With r2SCAN+rVV10, we obtain for a free-standing (101) film of 8 cation layers cut from polar orthorhombic (Pca21) Hf0.5Zr0.5O2 (polar axis c, Hf and Zr in alternate planes, with 3 H2O taken up on each face per 37 Å² cell) (remark: not checked against measurements; it may have no barrier to the lower form; only metastable) an avg. H₂O–cation bond length (H₂O bound to 1 cation, negative polar face) of 2.31 Å and an average Bader charge of H₂O coordinated to 1 cation on the negatively polarized surface of 0.01 e.

With r2SCAN+rVV10, we obtain for a vacuum-separated ZrO₂ (001) slab containing 2 cation planes and constructed from the non-centrosymmetric orthorhombic structure (space group Pca2_1) (polar c axis, 27 Å² surface cell with 2 H₂O adsorbed per face and 1 H⁺ moved from the P+ face to the P− face) (remark: not checked against measurements) an avg. H₂O–cation bond length (H₂O bound to 1 cation, negative polar face) of 2.29 Å and an average Bader charge of H₂O coordinated to 1 cation on the negatively polarized surface of -0.02 e.